{"formula": "L10 PtCo", "sg": "P4/mmm", "case": "substitutional molybdenum on the platinum site, 1 in every 16 substituted", "xc": "r2SCAN", "remark": "doubtful", "energy of substitution [eV]": 1.1}
{"formula": "Heusler AlCu₂Ti", "case": "substitutional cadmium on the aluminum site, 1 in every 8 substituted", "xc": "r2SCAN", "energy of substitution [eV]": 1.0}
{"formula": "trigonal ordered Ba₀.₂₅Ca₀.₇₅Pd₂", "sg": "P3m1", "case": "substitutional lanthanum on the calcium site (next to 4 Ca and 12 Pd), 1 in every 9 substituted", "xc": "r2SCAN+SOC", "energy of substitution [eV]": -0.4}
{"formula": "monoclinic Sn₂V₂S₅Se₃", "sg": "Pm", "case": "substitutional arsenic on the selenium site (site 2 of 3), 1 in every 6 substituted", "xc": "vdW-DF2", "remark": "doubtful: it includes the strain energy of another functional's geometry", "energy of substitution [eV]": 0.8}
{"formula": "B1 ScN", "case": "substitutional cadmium on the scandium site, 1 in every 27 substituted", "xc": "HSE06", "energy of substitution [eV]": 7.2}
{"formula": "monoclinic CdPb₄Se₂Te₃", "sg": "Cm", "case": "substitutional sulfur on the selenium site (next to 3 Cd and 3 Pb), 1 in every 6 substituted", "xc": "PBEsol", "energy of substitution [eV]": 0.1}
{"formula": "tetragonal ZnCrTi₂", "sg": "P4/mmm", "case": "substitutional tantalum on the titanium site, 1 in every 16 substituted", "xc": "HSE06", "energy of substitution [eV]": 0.1}
{"formula": "triclinic Zn₄Cd₃Te₇", "sg": "P1", "case": "substitutional antimony on the tellurium site (site 3 of 7), 1 in every 14 substituted", "xc": "r2SCAN+D4", "remark": "doubtful: it includes the strain energy of another functional's geometry", "energy of substitution [eV]": 1.7}